Simulation summary

an As dangling bond (backed by two Ga and one In) with Se in place of the As near the interface of Al2O3 on In0.5Ga0.5As(110), 0.6 Å into the In0.5Ga0.5As from interface 1, the upper (110) face of In0.5Ga0.5As against Al2O3 / r²SCAN (remark: one site in one model; the defect moves or rebonds away from this site; not checked against measurements) / passivation reaction energy (negative if exothermic) exchanging atoms with trigonal Se and grey As (Fermi level at mid-gap of In0.5Ga0.5As) -0.62 eV